Simulation summary

crystal & space group & case & functional & remark & result \\
\hline
KNbO$_{3}$ & Amm2 & As substitutional on O (6-fold site), 1-in-18 replacement & r2SCAN meta-GGA & - & unit cell dimension a 3.845 Å; unit cell dimension b 6.541 Å; cell parameter along the c axis 6.527 Å; average nearest-neighbor distance at the doped site 2.402 Å; ΔV$_{atom}$/V$_{atom}$ 20.10 % \\
VMo$_{4}$Ge$_{3}$ & I4/mcm & (1 0 1)-oriented surface, 8.7 Å thick film & DFT (PBEsol) & - & DOS within ~0.2 eV of E$_{F}$ 0.753 states/eV per atom \\
MgScS$_{2}$ & R-3m & (10-10)-oriented surface, 10.4 Å thick film & HSEsol & doubtful: it includes the strain energy of another functional's geometry & surface formation energy 0.98 J/m² \\
InAl$_{2}$PSb$_{2}$ & P3m1 & (11-20)-oriented surface, 8.5 Å thick film & PET-MAD-S 1.6 (machine-learned potential) & - & surface formation energy 0.49 J/m² \\